First-principles data

- silver nitrite (AgNO2) (space group Imm2), two-dimensional structure, 3 monolayers: r²SCAN+D4 IP 6.52 eV
- CoIrRu(100) surface (space group Imm2), 6.7 Å thin film: RPBE magnetization M 0.56 μB/atom